When the band of the skeletal bend at N bonded to two C and two Ru (mixed with the skeletal bend at Ru bonded to N and 9 Ru; torsion of CH3 bonded to N; the lower in wavenumber of 2 such; one mode per cell) at the reacting site after the step Ta(NMe2)5 → Ta(NMe2)4* + NMe2* on adsorbate-free Ru(0001) (supercell cross-section 1.0 nm²) is calculated with r2SCAN+rVV10 (remark: not checked against measurements; the product may have lower forms), the surface-normal component of the infrared intensity per cell is 1.0 km/mol.

When Co(iPr-dad)2 adsorbed on Co/Si-terminated CoSi(100) precovered with 3.8 I per nm² (1.56 nm² cell, iPr-dad: 1,4-diisopropyl-1,4-diazabutadiene) is calculated with rev-vdW-DF2 (remark: the search may have missed a lower arrangement of the layer), the longest C–C bond in the adsorbed species is 1.53 Å, the maximum Co-N bond length within the adsorbate is 1.91 Å and the maximum C-N bond length within the adsorbate is 1.48 Å.

When a phosphorus atom occupying a zinc lattice site (P$_{Zn}$) in indium gallium zinc oxide [R3m] (ordered host, defect charge +3, carrier scattering of phonons omitted, direction-averaged) is calculated with r2SCAN + T-matrix and Boltzmann transport (remark: this method missed its lab check on dopants that give free carriers; the defect's scattering is probably a little low; the real, disordered material conducts heat much less well), the threshold defect concentration (50% decrease in lattice thermal conductivity κ$_{lat}$, 300 K) is 3.4e+20 cm⁻³.

We ran DFT (PBEsol) on a carbon–vacancy defect pair (C$_{S}$–V$_{S}$) in tungstenite (tungsten disulphide) [P6$_3$/mmc] (2H polytype, at the measured lattice, charge -1, Cs but nearly C3v symmetry, local vibrational mode: the 3rd highest of 3) and found that its harmonic vibrational frequency is 548 1/cm.

We ran r2SCAN meta-GGA on Ga vacancy near the pseudomorphic Al$_{0.5}$Ga$_{0.5}$N/GaN(0001) interface (interface 1 (Ga-polar (0001) GaN vs Al$_{0.5}$Ga$_{0.5}$N), 4.1 Å into Al$_{0.5}$Ga$_{0.5}$N, 4 N nearest neighbours) (remark: one site in one model; the same calculation in HSE06 missed its lab check) and found that its thermodynamic charge-state transition energy (0/-1) from the valence band top of GaN is 0.90 eV, its thermodynamic charge-state transition energy (-1/-2) from the valence band top of GaN is 1.32 eV and its thermodynamic charge-state transition energy (-2/-3) from the valence band top of GaN is 1.65 eV.

We ran DFT-LDA on polar orthorhombic (Pca21) HfO2 with Y on 6.25% of the cation sites and compensating vacancies on 1.56% of the O sites ((001) film at +3% biaxial strain, one quasi-random Hf30Y2O63 cell, uniform polarization reversal through the tetragonal structure) (remark: not checked against measurements; the tetragonal structure is no minimum here, so the path may pass by others) and found that its ΔE(reversed − initial), same dopant site occupancy is 13.7 meV per formula unit and its P$_s$ = ΔP/2 along the c axis is 42.7 μC cm⁻².

We ran r2SCAN+rVV10//rev-vdW-DF2 on HiPr-amd adsorbed on Al/Cu-terminated θ-CuAl2(101) (HiPr-amd: N,N'-diisopropylacetamidine) (remark: the same calculation in rev-vdW-DF2 missed its lab check on binding energies) and found that its Gibbs adsorption energy within the harmonic approximation at 200 °C and 10 Pa is -0.21 eV, its Gibbs adsorption energy within the harmonic approximation at 300 °C and 10 Pa is 0.09 eV and its Gibbs adsorption energy within the harmonic approximation at 400 °C and 10 Pa is 0.39 eV.

We ran HSE06 hybrid DFT on a calcium–fluorine defect pair (Ca$_{Al}$–F$_{O}$) in alpha-aluminum oxide [R$\bar{3}$c] (charge +2, spin 1, about C1 symmetry, nucleus: F with 2 Al at 1.84 to 2.01 Å and 1 Ca at 2.10 Å, part of the defect, 5.7 Å from the atom with the most spin) (remark: in a test radical the isotropic part was over 25% off the all-electron value) and found that its smallest-magnitude ¹⁹F HFC tensor principal component is 0.54 MHz, its ¹⁹F principal hyperfine coupling constant (intermediate in magnitude) is -0.73 MHz, its principal value of A(¹⁹F) with the largest magnitude is -1.77 MHz and its core-polarization contribution to the isotropic ¹⁹F hyperfine constant is 0.06 MHz.

When CH2C(CH)NCCHN adsorbed on Co/Si-terminated CoSi2(110) is calculated with rev-vdW-DF2, the nearest-neighbour C_ads–Si_surf distance is 1.86 Å, the nearest-neighbour C_ads–Co_surf distance is 1.97 Å, the nearest-neighbour N_ads–Si_surf distance is 1.76 Å, the nearest-neighbour N_ads–Co_surf distance is 2.06 Å, the longest C–C bond in the adsorbed species is 1.48 Å and the maximum C-N bond length within the adsorbate is 1.43 Å.

When interstitial niobium (Nb$_{i}$) in titanium disilicide [Cmcm] is calculated with RPBE on r2SCAN geometries (remark: not checked against measurements; it pushes an atom of Ti off its site), the E$_{sol}$(Nb) vs. bulk Nb is 4.03 eV.

We ran r2SCAN-D4//ωB97X-D3(BJ) on the reactant complex of the gas-phase oxidative addition Rh(EtCp)(CO) + HBr → RhH(EtCp)Br(CO) (in the singlet electronic state) (remark: not checked against measurements) and found that its ΔH_298 with respect to the isolated reactants is -79.5 kJ/mol.

When an N atom (in C12H29N3Ta; bonded to 2 C and Ta; one of 2 alike) of reacted Ta(NtBu)(NEt2)3 (split into C12H29N3Ta (on O and Zr) and C4H10N (on Zr)) on bare monoclinic ZrO2(-111) (coverage 0.56 per nm²) is calculated with r2SCAN+rVV10 (remark: other products may be lower), the length of the shortest nitrogen–carbon bond is 1.46 Å, the longest N–C bond length is 1.47 Å, the r(N-Ta) is 1.99 Å and the perpendicular height above the outermost heavy atom of the adsorbate-free substrate is 2.4 Å.

When a shorted capacitor of tetragonal (P4mm) KNbO3 (001) between VN(001) electrodes (16 cation planes thick, ending in NbO2 below and KO above, rock-salt VN strained to fit the film, started as one domain, polarized toward the top interface, polarity named as it started, at the interface that the polarization points away from) is calculated with r2SCAN+rVV10 (remark: not checked against measurements; the film split into two opposed domains, so its polarization and field are only means), the areal density of contacts between niobium in the film and vanadium in the electrode is 25.4 per nm², the shortest Nb(film)–V(electrode) distance is 3.11 Å and the average length of interfacial contacts between Nb atoms of the film and V atoms of the electrode is 3.12 Å.

When the reaction cyclo[CCHCHCHCCHCHCH]* → CHCHCCHCHCHCCH* on Rh(100) is calculated with rev-vdW-DF2 (remark: not checked against measurements), the reaction energy with each species adsorbed separately is -1.27 eV.

We ran RPBE on r2SCAN geometries on Ga impurity in tantalum monocarbide [Fm$\bar{3}$m] (chemical-potential range limited by precipitation of the pure elements or by vacancies forming spontaneously, without other compounds as competing phases) (remark: the same calculation in r2SCAN missed its lab check) and found that its equilibrium activation energy for diffusion by the C vacancy mechanism, relative to its most stable site (Ta-rich limit) is 4.38 eV and its activation energy for C-vacancy-mediated diffusion at equilibrium under C-rich conditions, referenced to the most stable site is 5.63 eV.

We ran DD-r2SCAN on interstitial hydrogen (H$_{i}$) in rutile (titania) (spin magnetic moments of 0 and 1 μB in charge states +1 and 0, respectively) (remark: depends on the cell's size; from an extrapolated curve; such barriers missed their lab check, and real ones can be far lower) and found that its electron capture barrier E$_b$ (classical, CCD, initial charge state q = +1) is 0.09 eV and its Marcus electron-capture barrier, q = +1 is 0.10 eV.